According to TASK, C_i near the interface of nitrided SiO2 with polar-face 4H-SiC (5.4 Å into the 4H-SiC from interface 2, the C face, (000-1), of 4H-SiC against nitrided SiO2, bonded to 1 C + 2 Si at charge +2, bonded to 4 Si at charge -2) (remark: one site in one model; the defect moves or rebonds away from this site; its depth differs with its charge; the same calculation in HSE06 missed its lab check) has a transition level above valence band of 4H-SiC (-1/-2) of 2.65 eV.
According to PBEsol on HSE06 geometries, a Bi dopant on a Si site (Bi_Si) in β-N4Si3 (charge 0, spin 1/2, about Cs symmetry, nucleus: N with 2 Si at 1.68 to 1.69 Å and 1 Bi at 2.09 Å, 3.48 Å from the atom with the most spin) (remark: this charge is never the stable one) has an isotropic ¹⁴N hyperfine coupling a of 32.3 MHz, an axial ¹⁴N hyperfine coupling b (A∥ = a + 2b) of 7.50 MHz, a quadrupole coupling eQVzz/h of ¹⁴N of -2.46 MHz and a net spin on the atom (in its Voronoi cell) of 0.139 electrons.
According to transition-state theory with Eckart tunneling on ωB97M-V//ωB97X-D3(BJ), the gas-phase insertion Ti(CH3)2Cp2 + SiF2 → Ti(SiF2CH3)(CH3)Cp2 (remark: this method missed its lab check on rates; may be far slower at low pressure) has a log10 of the reaction probability per collision (100 °C, high-pressure limit) of -8.6, a log10 of the reaction probability per collision (200 °C, high-pressure limit) of -8.0, a log10 of the reaction probability per collision (300 °C, high-pressure limit) of -7.7 and a log10 of the reaction probability per collision (400 °C, high-pressure limit) of -7.4.
According to r2SCAN on r2SCAN+rVV10 geometries, an N atom (bonded to C and Mo, and to Ru of the surface) of intact adsorbed Mo(NtBu)2(NMe2)2 on adsorbate-free Ru(0001) (coverage 0.63 per nm²) (remark: partly dissociated, with a bond stretched by over 18%) has a Bader charge of N (ground state) of -1.09 e, a Bader charge of N (with the core hole, counting its charge) of -1.11 e and an adsorbate's gain of Bader electrons with the core hole (which overstates the charge transfer) of 0.89.
According to LAK on r2SCAN geometries, an O atom (bonded to 3 In and 1 Zn; 2.83 Å from the defect) at interstitial H (charge -1; as a hydroxyl; nearest metals Ga at 2.3 Å, In at 2.5 Å, Ga at 2.5 Å, In at 2.6 Å and In at 2.9 Å) in non-crystalline In–Ga–Zn oxide with [In]:[Ga]:[Zn] = 3:2:1 (remark: such values missed their lab check; a learned potential made the glass; metals trap two of the electrons, and in HSE06 such forms are almost never as stable as charge +1; includes a lasting rearrangement of the glass; the sign means little, as η is near 1) has a quadrupole coupling C_Q of ¹⁷O of -1.42 MHz.
According to DFT (r2SCAN), the C-Y pair (C_O–Y_Hf) in HfO4Zr [Pc] (polar orthorhombic phase, Hf and Zr in alternate (001) planes, charge +1, at a 3-fold site of O, C1 symmetry, local vibrational mode: the only one) (remark: its lab check passed, but had no case like this) has a harmonic wavenumber of 943 cm-1 and a harmonic wavenumber (¹³C in place of ¹²C at the defect's C) of 914 cm-1.
At the r2SCAN ΔSCF on r2SCAN+rVV10 geometries level, a Cl atom (bonded to Si) of intact adsorbed SiH3Cl on clean TiN(100) (coverage 0.86 per nm²) (remark: its lab check passed, but had no case like this; at best metastable, as a reacted form is lower; the hole is probably overscreened in this small cell; a charge-transfer final state, so the main line may lie higher) shows a core-level Cl 2p3/2 binding energy (from the Fermi level, calibrated to one measured line) of 199.33 eV.
At the DFT (r2SCAN) level, Ge on Si's site at the C core of the basal 30° Shockley partial in SiC [P63mc] (4H polytype, Burgers vector 1/3⟨1-100⟩, line along ⟨11-20⟩, glide plane (0001), core structure: glide set, with its core atoms paired along the line, one defect per 12.3 Å of line) (remark: this method missed its lab check in Si) shows a binding energy to the dislocation (positive if they attract, charge 0) of 0.26 eV.